Calculated properties

[PET-OMat-S+D3(BJ) (machine-learned potential)] SrCdAsI (R-3m, rhombohedral), +2% isotropic strain within the (0001) plane: strain energy = 4.939 meV/atom, mean in-plane stress σ_∥ (positive = tensile) = 1.202 GPa
[LDA] Sc4Se3SCl4 (Fmm2), +2% biaxial strain in the (001) plane, other dimensions held: strain energy = 8.188 meV/atom, mean in-plane stress σ_∥ (positive = tensile) = 2.766 GPa
[BEEF-vdW] Sc4In3N7 (R3m), -1.5% uniaxial strain along [0001]: strain energy = 2.857 meV/atom, uniaxial tensile stress (negative in compression) = -4.799 GPa
[r²SCAN] A15 V3Au (Pm-3n), +2.4% biaxial strain in the (001) plane: strain energy = 20.29 meV/atom, mean in-plane stress σ_∥ (positive = tensile) = 9.121 GPa
[PET-OMAD-S+D3(BJ) (machine-learned potential)] Ga3TeSe2 (Cm, monoclinic), -1% isotropic strain within the (001) plane: strain energy = 1.215 meV/atom, mean in-plane stress σ_∥ (positive = tensile) = -0.812 GPa
[PBEsol] Ba2SSe (R-3m), -2.4% uniaxial strain along [0001], other dimensions held: strain energy = 4.196 meV/atom, uniaxial tensile stress (negative in compression) = -1.593 GPa
[PET-OMAD-S+D3(BJ) (machine-learned potential)] TlSiS3 (P-31m, trigonal), +1.5% isotropic strain within the (0001) plane: strain energy = 3.516 meV/atom, mean in-plane stress σ_∥ (positive = tensile) = 1.805 GPa
[PBEsol] Ga5AlN6 (Cmmm), -2% biaxial strain in the (001) plane: strain energy = 9.651 meV/atom, mean in-plane stress σ_∥ (positive = tensile) = -8.785 GPa
[PET-OMAD-S (machine-learned potential)] cubic dimagnesium silicide, +1.5% isotropic strain within the (110) plane: strain energy = 3.478 meV/atom, mean in-plane stress σ_∥ (positive = tensile) = 1.741 GPa
[PET-MAD-S 1.6 (machine-learned potential)] BN (F-43m), +2.4% uniaxial strain along [001]: strain energy = 7.042 meV/atom, uniaxial tensile stress (negative in compression) = 16.12 GPa
[PET-OMat-S (machine-learned potential)] MgSe2 (R-3m), +1.2% biaxial strain in the (0001) plane: strain energy = 1.848 meV/atom, mean in-plane stress σ_∥ (positive = tensile) = 0.945 GPa
[PBEsol] CaFe2O4-type strontium indium oxide, +2.4% uniaxial deformation along [001], cell otherwise fixed: strain energy = 5.359 meV/atom, uniaxial tensile stress (negative in compression) = 5.310 GPa
[r²SCAN] CaO (P63/mmc), +1.5% biaxial strain in the (0001) plane: strain energy = 5.257 meV/atom, mean in-plane stress σ_∥ (positive = tensile) = 3.979 GPa
[r²SCAN] γ-P3N5 (Imm2), -3% uniaxial strain along [100]: strain energy = 25.30 meV/atom, uniaxial tensile stress (negative in compression) = -29.34 GPa
[rVV10] HgPtCl6 (C2/m), +3% uniaxial strain along [001], other dimensions held: strain energy = 2.945 meV/atom, uniaxial tensile stress (negative in compression) = 1.194 GPa
[PET-OMAD-S (machine-learned potential)] rutile germanium oxide (P4_2/mnm, tetragonal), +2% (110) biaxial strain, out-of-plane dimension fixed: strain energy = 14.60 meV/atom, mean in-plane stress σ_∥ (positive = tensile) = 11.76 GPa
[PBEsol] rhombohedral C3S, uniaxially strained by +0.5% along [0001]: strain energy = 0.148 meV/atom, uniaxial tensile stress (negative in compression) = 0.705 GPa
[SevenNet-l3i5 (machine-learned potential)] Rb2MgCdF6 (Fm-3m, cubic), +2.25% isotropic strain within the (001) plane: strain energy = 5.679 meV/atom, mean in-plane stress σ_∥ (positive = tensile) = 2.417 GPa
[PBEsol] ScInS2 (R-3m, rhombohedral), -1% isotropic strain within the (0001) plane: strain energy = 1.653 meV/atom, mean in-plane stress σ_∥ (positive = tensile) = -1.127 GPa
[r²SCAN] Ga3Al2BAs6 (P3m1, trigonal), +1.6% (0001) biaxial strain, out-of-plane dimension fixed: strain energy = 6.333 meV/atom, mean in-plane stress σ_∥ (positive = tensile) = 2.869 GPa
[PET-MAD-S 1.6 (machine-learned potential)] magnesium carbodiimide (R-3m, rhombohedral), -2.4% uniaxial deformation along [11-20], cell otherwise fixed: strain energy = 2.916 meV/atom, uniaxial tensile stress (negative in compression) = -3.679 GPa
[LDA] AgHg2GaS4 (I-42m, tetragonal), +2% (001) biaxial strain, out-of-plane dimension fixed: strain energy = 8.123 meV/atom, mean in-plane stress σ_∥ (positive = tensile) = 2.760 GPa
[HSE06] Au2CuSn (R3m), -1.5% biaxial strain in the (10-10) plane (remark: doubtful): strain energy = 0.726 meV/atom
[r2SCAN+D3(BJ)-ATM] calcium metastannate (R-3, rhombohedral), -3% uniaxial deformation along [11-20], cell otherwise fixed: strain energy = 9.822 meV/atom, uniaxial tensile stress (negative in compression) = -7.968 GPa
[PBEsol] Pb3Sn2S4Se (R3m, rhombohedral), +0.8% isotropic strain within the (0001) plane: strain energy = 0.809 meV/atom, mean in-plane stress σ_∥ (positive = tensile) = 0.637 GPa
[SCAN+rVV10] SrBi2O6 (P-31m, trigonal), +3% isotropic strain within the (10-10) plane: strain energy = 9.873 meV/atom, mean in-plane stress σ_∥ (positive = tensile) = 3.546 GPa
[r²SCAN] Ca2Hf3O8 (C2/m), +2.25% shear strain between [100] and [010]: strain energy = 0.757 meV/atom, τ_shear = 0.765 GPa
[PBEsol] InGa3PAs3 (R3m, rhombohedral), uniaxially strained by +2% along [1-100]: strain energy = 2.861 meV/atom, uniaxial tensile stress (negative in compression) = 1.979 GPa
[PET-OMat-S (machine-learned potential)] Al5N2P2As (R3m, rhombohedral), uniaxially strained by -1% along [1-100]: strain energy = 0.541 meV/atom, uniaxial tensile stress (negative in compression) = -1.057 GPa
[r2SCAN+D3(BJ)] beta-indium(II) selenide (P6_3/mmc, hexagonal), uniaxially strained by -1% along [1-100]: strain energy = 0.563 meV/atom, uniaxial tensile stress (negative in compression) = -0.608 GPa
[PBEsol] alpha-dilithium oxide, +1.6% isotropic strain within the (110) plane: strain energy = 2.391 meV/atom, mean in-plane stress σ_∥ (positive = tensile) = 2.906 GPa
[LDA] scheelite-type calcium molybdenum oxide, +2% (001) biaxial strain, out-of-plane dimension fixed: strain energy = 6.887 meV/atom, mean in-plane stress σ_∥ (positive = tensile) = 4.240 GPa